DFT results

r²SCAN ΔSCF on HSE06 geometries predicts that a Ge atom (bonded to 2 Si at 2.38 to 2.39 Å and 2 Ge at 2.42 to 2.44 Å; 3.8 Å from the defect's centre; 2.1 Å into the Si0.5Ge0.5 from the interface) at a Ge vacancy (charge 0; 4.9 Å into the Si0.5Ge0.5 from the interface) in a stack of pseudomorphic Si0.5Ge0.5/Si(001) (remark: atoms' shifts narrowly missed their lab check; one small model of the interface) has a core-level Ge 2p binding-energy shift (relative to the mean line inside the Si0.5Ge0.5 without the defect) of -0.10 eV.
PBEsol ΔSCF on r²SCAN+rVV10 geometries predicts that a surface Hf atom (bonded to 4 O and 2 F, and to F of the adsorbate; 1.1 Å below the adsorbate-free surface's top heavy atom) beside intact adsorbed CHF3 on fluorinated monoclinic HfO2(001), with 7.6 bridging F per nm² (coverage 0.95 per nm²) (remark: its lab check passed, but had no case like this; one of several forms of this termination; the surface is metastable, as it has a lower form; less sure for a transition metal in a compound) has a core-level Hf 4f7/2 binding-energy shift (relative to the substrate's own line) of 0.24 eV.
r²SCAN+rVV10 gives the band of the Ti-Cl stretch of Cl bonded to Ti (mixed with the Ti-O stretch of OH bonded to Ga and Ti; the higher in wavenumber of 2 such; one mode per cell) at the reacting site after the step O-H* + TiCl4 → O-TiCl3* + HCl on amorphous InGaZnO4 with 6.9 OH/nm² (1.2 nm² cell) (remark: one small patch, and a learned potential made the glass; the product may have lower forms) a mean length of the stretching bonds of 2.231 Å, a Cartesian force constant between the bond's two atoms (along the bond) of 11.9 eV/Å² and a share of the named motion in the band of 56 %.
ωB97X-D3(BJ) predicts that the bimolecular oxidative-addition reaction between Ni(CO)3(g) and SiHCl3(g) producing NiH(SiCl3)(CO)3(g) has a Hirshfeld charge on the Ni in the first reactant of -0.04 e, a Si-H distance (reacting bond in the second reactant) of 1.47 Å, a Si-H Mayer bond order (reacting bond in the second reactant) of 0.94 and a Hirshfeld charge on the Si in the second reactant of 0.35 e.